GGA-PBE gives the (10-13) surface of BaY2Au3Ge3 in P3m1 a γ$_{surf}$ of 0.9 J m⁻².
GGA-PBE predicts that the B19 PtMo(0 1 1) surface has a γ$_{surf}$ of 2.4 J m⁻².
r²SCAN predicts that the Hf$_{4}$NS(0001) surface in P6$_{3}$/mmc (alternate slab termination) has a γ$_{surf}$ of 2.3 J m⁻².
r²SCAN gives a (0001) slab of lithium dysprosium selenide (LiDySe$_{2}$) in R-3m a γ$_{surf}$ of 0.3 J m⁻².
r2SCAN+rVV10 gives a (0 0 1) slab of actinium nickel silicide (Ac$_{3}$Ni$_{4}$Si$_{4}$) in I4/mmm (without spin polarization) a γ$_{surf}$ of 0.5 J m⁻².
r²SCAN predicts that a (1 1 2) slab of actinium aluminum silicide (AcAlSi) in Imma has a γ$_{surf}$ of 0.9 J m⁻².
r2SCAN+rVV10 predicts that a (1 1 0) slab of actinium telluride (AcTe) in Pm-3m has a γ$_{surf}$ of 0.8 J m⁻².
r²SCAN predicts that the intermetallic RbAu$_{4}$Sn$_{5}$(1 0 1) surface in I-4 has a γ$_{surf}$ of 0.4 J m⁻².
r²SCAN gives the Heusler AlZrPd$_{2}$(1 1 1) surface a γ$_{surf}$ of 1.7 J m⁻².
r²SCAN gives a (0 0 1) slab of calcium ruthenium iridium silicide (Ca$_{2}$Ru$_{3}$IrSi$_{4}$) in P4$_{2}$/mcm a γ$_{surf}$ of 1.2 J m⁻².
r²SCAN gives a (10-10) slab of zirconium molybdenum gallium boride (Zr$_{3}$Mo$_{2}$Ga$_{3}$B) in P6$_{3}$/mcm a γ$_{surf}$ of 1.9 J m⁻².
r2SCAN+rVV10 gives the (001) surface of SrY2IrPt in Pmmn a γ$_{surf}$ of 0.5 J m⁻².
r2SCAN+rVV10 gives the (10-14) surface of Ag2TaSbO6 in R-3 a γ$_{surf}$ of 1.4 J m⁻².
r2SCAN+rVV10 predicts that a (2 0 -1) slab of tantalum arsenide (TaAs$_{2}$) in C2/m has a γ$_{surf}$ of 1.4 J m⁻².
GGA-PBE gives the intermetallic Y$_{2}$In(0001) surface in P6$_{3}$/mmc a γ$_{surf}$ of 1.1 J m⁻².
GGA-PBE gives the (100) surface of Ba2La2Bi3 in I213 (another cut) a γ$_{surf}$ of 0.6 J m⁻².
r2SCAN+rVV10 predicts that the (210) surface of La3SnC in Pm-3m has a γ$_{surf}$ of 1.1 J m⁻².
r²SCAN predicts that a (3 1 1) slab of lithium strontium platinum antimonide (LiSrPtSb) in F-43m (remark: perhaps lowered by a distortion) has a γ$_{surf}$ of 0.2 J m⁻².
GGA-PBE gives the In$_{3}$Hg$_{3}$As$_{4}$Se$_{2}$(0 0 1) surface in P-4m2 (alternate slab termination) a γ$_{surf}$ of 0.8 J m⁻².
r²SCAN predicts that the L12 ZnPt$_{3}$(1 1 1) surface in Pm-3m has a γ$_{surf}$ of 1.6 J m⁻².
GGA-PBE predicts that a (0 1 0) slab of barium lanthanum indium oxide (Ba$_{2}$La$_{7}$In$_{3}$O$_{3}$) in Cmmm has a γ$_{surf}$ of 0.6 J m⁻².
r2SCAN+rVV10 predicts that the rock salt PbTe(1 0 0) surface in Fm-3m has a γ$_{surf}$ of 0.3 J m⁻².
r2SCAN+rVV10 gives the BaNaHTe(11-20) surface in P-6m2 a γ$_{surf}$ of 0.5 J m⁻².
r²SCAN predicts that a (10-12) slab of silver copper oxide (AgCuO$_{2}$) in P6$_{3}$/mmc has a γ$_{surf}$ of 1.0 J m⁻².